Within HSE06, PbFCl-type barium chloride fluoride is found to have a formation energy per atom of -3.5 eV per atom.
stillwellite-type NdSiBO5 (space group #144) was studied in r2SCAN (remark: 4f moments left out), where its net magnetic moment μ equals 0.0 Bohr magnetons per atom.
bismuth indium selenide (Bi3In3Se8) (space group #166) was studied in r2SCAN+rVV10, where its K_0 equals 52 GPa.
Al2 Ga3 O14 Sn1 Y3 (space group #150) was studied in r2SCAN, where its formation energy per atom equals -2.9 eV per atom.